Simulation summary

At the PET-OMat-S+D3(BJ) (machine-learned potential) level, trigonal S5TeZn6 (space group P31m, #157) shows a bulk modulus of 69 GPa.

According to PET-OMAD-S (machine-learned potential), orthorhombic Ag2MgS4Sn (space group I222, #23) has a bulk modulus of 30 GPa.

According to PET-MAD-S 1.6 (machine-learned potential), tetragonal Pt3V5 (space group P-4m2, #115) has a bulk modulus of 223 GPa.

According to rev-vdW-DF2, trigonal Hf2Se6Sn (space group P-31m, #162) has a bulk modulus of 32 GPa.

At the DFT-PBEsol level, monoclinic CaMgO7V2 (space group C2, #5) shows a bulk modulus of 84 GPa.

According to r2SCAN+rVV10, trigonal Se6TaTiZr (space group P3m1, #156) has a bulk modulus of 38 GPa.

At the DFT-PBEsol level, tetragonal Ni6SiTi (space group P4/mmm, #123) shows a bulk modulus of 228 GPa.

According to SevenNet-0 (machine-learned potential), monoclinic Hg2MgS3 (space group Cc, #9) has a bulk modulus of 49 GPa.

At the DFT (r2SCAN) level, YCr2AlO6 (space group R3) shows a bulk modulus of 206 GPa.

According to MACE-MPA-0 (machine-learned potential), tetragonal Al2Co3 (space group P4/mmm, #123) has a bulk modulus of 190 GPa.

At the PET-OMat-S (machine-learned potential) level, trigonal Si2Tc3Te6 (space group P-31c, #163) shows a bulk modulus of 63 GPa.

At the DFT-PBEsol level, MgTiAu4 (space group Cmmm) shows a bulk modulus of 148 GPa.